Calculated properties

r2SCAN+rVV10 gives (Ba, Ta) co-doped monoclinic Hf₀.₅Zr₀.₅O₂ (P21/c) with 3.12% Ba and 6.25% Ta on the cation sites (zero pressure, one Zr₁₅Hf₁₄Ta₂BaO₆₄ SQS) an effective coordination number (ECN) of Ba of 6.7, a mean bond length of barium atoms of 2.478 angstrom, an effective coordination number (ECN) of O of 3.3 and a mean bond length of oxygen atoms of 2.130 angstrom. r2SCAN+rVV10 predicts that the polar Pca2₁ phase of Hf₀.₅Zr₀.₅O₂ with 3.12 cat.% Ba and compensating vacancies on 1.56% of O sites (Zr₁₆Hf₁₅BaO₆₃ SQS supercell, one configuration, matched to the polar phase's (001) plane at 0% biaxial strain, own lowest-energy orientation) has an effective coordination number (ECN) of Ba of 7.0, a mean bond length of barium atoms of 2.596 angstrom, an effective coordination number (ECN) of Hf of 6.7, a mean bond length of hafnium atoms of 2.129 angstrom, an effective coordination number (ECN) of Zr of 6.6 and a mean bond length of zirconium atoms of 2.144 angstrom.